Computed values

r2SCAN meta-GGA predicts that an O atom (bonded to 1 In and 2 Ga; 3.56 Å from the defect) at interstitial H (charge +1; as a hydroxyl; nearest metals Ga at 2.4 Å, Zn at 2.5 Å, Ga at 3.1 Å, Ga at 3.2 Å and Ga at 3.3 Å) in amorphous InGaZnO_x (In/Ga/Zn molar ratio 1/4/1) (remark: such values missed their lab check; a learned potential made the glass; includes a lasting rearrangement of the glass) has a ¹⁷O quadrupole coupling constant (C_Q) of 5.83 MHz and an asymmetry parameter of the nuclear quadrupole interaction of 0.50.
r2SCAN+rVV10 predicts that the band of the antisymmetric deformation of CH3 bonded to C (mixed with the scissor of CH2 bonded to C and N; 3 modes per cell) at the reacting site after the step (O)2Hf(NEtMe)2* + H2O → (O)2Hf(NEtMe)(OH)* + HNEtMe (earlier: Hf(NEtMe)4 binds at O-H and loses NEtMe as HNEtMe, then the grafted group loses NEtMe as HNEtMe to another O-H) on a-SiO<sub>2</sub> (4.1 OH/nm²) (1.5 nm² cell) (remark: such values missed their lab check in r2SCAN+rVV10; one small patch, and a learned potential made the glass; the product may have lower forms) has a harmonic wavenumber of the lowest mode in the band of 1469 1/cm, a harmonic wavenumber of the highest mode in the band of 1494 1/cm, a harmonic wavenumber ν̃ probed by a surface-normal electric field of 1477 1/cm and a harmonic frequency for in-plane polarization of 1484 1/cm.